Calculations on the (001) InBa2O4 surface in I4/mmm, #139 (13.1 Å film) with DFT (LDA) yield a surface energy of 0.76 J/m².

With MS-PBEl, we obtain for the (010) Ag2Te3 surface in Immm, #71 (4.3 Å film) (remark: doubtful: it includes the strain energy of another functional's geometry) a surface energy of 0.41 J/m².

With DFT-PBEsol, we obtain for the (110) Al5Co4Mn surface in P4/mmm, #123 (4.0 Å film) a surface energy of 2.42 J/m².

Calculations on the (001) NbBiO4 surface in I4_1/a, #88 (8.4 Å film) with vdW-DF3-opt2 (remark: doubtful: it includes the strain energy of another functional's geometry) yield a surface energy of 0.74 J/m².

With DFT-PBEsol, we obtain for the (101) surface of W2Co in I4/mcm (9.2 Å film) a surface energy of 3.73 J/m².

With DFT-PBEsol, we obtain for the (100) CeS2 surface in P4/nmm, #129 (4.0 Å film) a surface energy of 0.27 J/m².

With DFT-r2SCAN, we obtain for the (110) PtV3N surface in C2/m, #12 (10.6 Å film) a surface energy of 2.73 J/m².

With DFT-HSE06, we obtain for the (001) Pt5RhTa6 surface in Immm, #71 (17.8 Å film) (remark: doubtful: it includes the strain energy of another functional's geometry) a surface energy of 2.86 J/m².

Calculations on the (100) InScSr surface in P4/nmm, #129 (7.4 Å film) with DFT-PBEsol yield a surface energy of 0.94 J/m².

With DFT-PBEsol, we obtain for the (100) surface of Pd2Au6Al in C2/m (7.0 Å film) a surface energy of 1.10 J/m².

With EAM (force field), we obtain for the (110) Co4TaTi5 surface in P4/mmm, #123 (4.2 Å film) a surface energy of 1.70 J/m².

Calculations on the (100) surface of BaAuZnGa2 in I-4m2 (6.9 Å film) with DFT-r2SCAN yield a surface energy of 0.78 J/m².

With DFT (LDA), we obtain for the (110) CoLiNa2H6 surface in Fm-3m, #225 (4.9 Å film) (remark: doubtful: it includes the strain energy of another functional's geometry) a surface energy of 0.69 J/m².

Calculations on the (001) SnAg5Sc6 surface in Immm, #71 (14.4 Å film) with MACE-MPA-0 (machine-learned potential) yield a surface energy of 1.10 J/m².

With DFT-r2SCAN, we obtain for the (110) PdSc2Mg2 surface in I4/mmm, #139 (4.6 Å film) a surface energy of 1.07 J/m².

With DFT (LDA), we obtain for the (100) surface of MgNi2P2 in I4/mmm (11.5 Å film) (remark: doubtful: it includes the strain energy of another functional's geometry) a surface energy of 1.31 J/m².

Calculations on the (11-20) surface of BaYPt2P2 in P-3m1 (4.1 Å film) with DFT-r2SCAN yield a surface energy of 1.08 J/m².

With PET-OMAD-S (machine-learned potential), we obtain for the (010) surface of RuPSe in P21/c (11.8 Å film) a surface energy of 1.31 J/m².

With MACE-MPA-0 (machine-learned potential), we obtain for the (100) surface of PdAgO2 in C2/m (11.5 Å film) a surface energy of 0.89 J/m².

With DFT-HSE06, we obtain for the (101) Ga3Zr5 surface in I4/mcm, #140 (4.8 Å film) (remark: doubtful: it includes the strain energy of another functional's geometry) a surface energy of 1.70 J/m².

With GAM, we obtain for the (010) surface of Nb10C7 in C2/m (15.5 Å film) (remark: doubtful: it includes the strain energy of another functional's geometry) a surface energy of 2.81 J/m².

Calculations on the (010) CuMg2 surface in Fddd, #70 (4.5 Å film) with PET-OMat-S (machine-learned potential) yield a surface energy of 0.92 J/m².

Calculations on the (100) CoUP2 surface in P4/nmm, #129 (5.5 Å film) with DFT-PBEsol yield a surface energy of 1.90 J/m².

Calculations on the (001) SbP5 surface in P2_1/m, #11 (5.4 Å film) with PBEsol+D3(BJ) (remark: doubtful: it includes the strain energy of another functional's geometry) yield a surface energy of 0.74 J/m².

With DFT-r2SCAN, we obtain for the (001) In2Ag2Au3 surface in P-1, #2 (19.8 Å film) a surface energy of 0.79 J/m².

Calculations on the (11-20) LaCa2N2 surface in R-3m, #166 (7.4 Å film) with DFT-PBEsol yield a surface energy of 0.80 J/m².

With DFT-r2SCAN, we obtain for the (010) Rh3Fe2Cr surface in Cmmm, #65 (5.6 Å film) (remark: doubtful: it includes the strain energy of another functional's geometry) a surface energy of 2.27 J/m².

Calculations on the (110) surface of NbRhAu in I4mm (11.9 Å film) with PET-MAD-S 1.6 (machine-learned potential) yield a surface energy of 1.77 J/m².

Calculations on the (101) Zn5Hf4Sc surface in P4/mmm, #123 (9.6 Å film) with DFT-r2SCAN yield a surface energy of 2.02 J/m².

Calculations on the (100) Hg3BeS4 surface in I-42m, #121 (11.2 Å film) with DFT-r2SCAN yield a surface energy of 0.54 J/m².

With MACE-MPA-0 (machine-learned potential), we obtain for the (001) IrLi2Na2O4 surface in C2/m, #12 (12.0 Å film) a surface energy of 0.35 J/m².

With PET-OMAD-S (machine-learned potential), we obtain for the (100) surface of LaCu2 in I41/amd (11.9 Å film) a surface energy of 0.91 J/m².